DFT results

We ran r2SCAN meta-GGA on MgZn₅GeO₈ in Immm, #71 and found that its energy of mixing ΔE_mix (reference states: Mg₆GeO₈ and Zn₆GeO₈, both in space group Fm3̄m) is -0.707 meV/atom.